Simulation summary

GW (G₀W₀@r²SCAN) gives Ba3Sc4O9 in R3 (on the lattice of Ba3Y4O9) a theoretical smallest direct gap of 5.227 eV.
r²SCAN-L predicts that Ru4CoAl5 in P4/mmm has a ΔEf of -0.65 eV per atom.
DFT (PBEsol) gives Y2CuGa in Fm-3m a cell volume per atom of 21.3 Å3/atom.
r2SCAN meta-GGA gives Sr2PdTeO6 in C2/m a harmonic mean of the directional hole effective masses of 2.986 mₑ.